At the r²SCAN level, hexagonal CaLaAuSi3 (space group P6/mmm) shows a modulus of rigidity of 56 GPa and a Young's modulus (Y) of 138 GPa.